Computed values

| Compound | Symmetry | System | Theory | net magnetization [Bohr magnetons per atom] |
|---|---|---|---|---|
| Sm2O3 | P-3m1 | (0001) surface, 5.8 Å film | PBEsol+SOC | 1.98 |